DFT-PBE gives Al4GeO8(001) in C2/m, #12 (d_slab = 22.7 Å) a valence band maximum below the vacuum level of 6.6 eV.
DFT-PBEsol gives Ga3AlIn2N6(10-10) in P31m, #157 (d_slab = 4.9 Å) a valence band maximum below the vacuum level of 5.2 eV.
HSE06@PBE gives a sheet of BiSbSeTe2 in C2/m (2 layers) a valence band maximum below the vacuum level of 5.0 eV.
DFT-r2SCAN predicts that In2AlSb3(100) in I-4m2, #119 (d_slab = 4.5 Å) has a valence band maximum below the vacuum level of 5.1 eV.
As measured, BaS (cubic, Fm-3m) has an ionisation energy of 4.9 eV (298 K, photoelectric threshold). HSE06@PBE gives rock-salt barium sulfide(001) (d_slab = 16.1 Å) a valence band maximum below the vacuum level of 4.9 eV.
PBE+D4 predicts that a 2D sheet of InGaS2 in R3m, #160 (layer count 4) (remark: doubtful) has a valence band maximum below the vacuum level of 6.2 eV.
DFT-PBE predicts that Ge3C(11-20) in R3m, #160 (d_slab = 3.6 Å) has a valence band maximum below the vacuum level of 4.6 eV.
HSE06@PBE predicts that Cd2SeTe(11-20) in R3m, #160 (d_slab = 4.5 Å) has a valence band maximum below the vacuum level of 6.0 eV.
DFT-HSE06 predicts that CdBe4S3Se2(11-20) in R3m, #160 (d_slab = 5.4 Å) has a valence band maximum below the vacuum level of 6.8 eV.
PBE+D3(BJ) predicts that a 2D sheet of BiSbBr6 in R3, #146 (layer count 3) has a valence band maximum below the vacuum level of 6.7 eV.
PBE+D3 gives a sheet of BiSb3Se2Te4 in Pm (1 layer) (remark: doubtful) a valence band maximum below the vacuum level of 4.1 eV.
DFT (LDA) predicts that the (11-20) surface of GaAlNP in P3m1 (7.0 Å film) has a valence band maximum below the vacuum level of 5.5 eV.